ωB97M-V/SMD//B3LYP-D4 with 12 explicit outer waters plus a DLPNO-CCSD(T) correction found without them gives the binding of neutral NH<sub>3</sub> to [Ti(OH)<sub>4</sub>(H<sub>2</sub>O)<sub>2</sub>] in water yielding [Ti(NH<sub>3</sub>)(OH)<sub>4</sub>] and 2 H<sub>2</sub>O (remark: not checked against measurements, and ωB97M-V/SMD's mean absolute error on binding constants is 1.8 log units) a common logarithm of the reaction equilibrium constant at 25 °C of 4.2.

r2SCAN meta-GGA predicts that a Ga atom (neighbours O at 1.80, 1.87, 1.87 and 1.89 Å; nearest metal Ga at 3.12 Å; 3.16 Å from the defect) at interstitial H (charge 0; as H on metal; nearest metals Zn at 1.9 Å, In at 2.7 Å, Ga at 2.9 Å, Ga at 3.2 Å and In at 3.2 Å) in InGaZnO<sub>4</sub> with an amorphous structure (remark: a learned potential made the glass; the structure isn't a minimum in HSE06; this form is never the stable one in HSE06) has a s-channel spin population in the atom's projector augmented-wave sphere of -0.001 electrons, a p-orbital spin population in the atom's PAW sphere of -0.001 electrons and a d-projected spin population within the atomic PAW sphere of 0.001 electrons.